- MoCaF$_6$ (R$\bar{3}$): HSE06 sizes of the largest moments within atomic spheres (Mo) 1.12 μB
- Na2IrH2F8 (C2/m): HSE06 sizes of the largest moments within atomic spheres (Ir) 0.54 μB
- MoCrCsF$_6$ (C2/c): HSE06 sizes of the largest moments within atomic spheres (Cr) 3.17 μB, sizes of the largest moments within atomic spheres (Mo) 1.70 μB
- PtCuLa$_2$O$_6$ (P2$_1$/c): HSE06 sizes of the largest moments within atomic spheres (Cu) 0.75 μB